Simulation summary

Within DFT (PBEsol), the Br adatom on the (111) surface of cubic Cu in Fm-3m (vicinal (332) face without reconstruction, 11.7 Å terraces separated by close-packed B ledges (triangular microfacets), one bromine atom per 7.6 Å of ledge, Br occupying an hcp hollow at the ledge and bonding to 1 ledge and 2 terrace Cu) is found to have a vertical distance above the unrelaxed step edge of 1.95 Å, a lateral distance from the unrelaxed step edge (positive towards the lower terrace) of -1.29 Å and a shortest Br-Cu interatomic distance of 2.42 Å.